- α-quartz silica, Si-site As next to the F interstitial, charge -1, spin 1/2, about C1 symmetry, nucleus: O with 1 Si at 1.59 Å and 1 As at 1.85 Å, 1.85 Å from the atom with the most spin: HSE06 (remark: this charge is never the stable one) ¹⁷O isotropic hyperfine coupling constant -75.8 MHz, oxygen-17 anisotropic hyperfine constant b, defined by A∥ = a + 2b -27.2 MHz, ∫(ρ↑ − ρ↓) dV over the atom's Voronoi cell 0.157 electrons, Ns↑ − Ns↓ in the atom's PAW sphere 0.009 electrons, p-orbital spin population in the atom's PAW sphere 0.130 electrons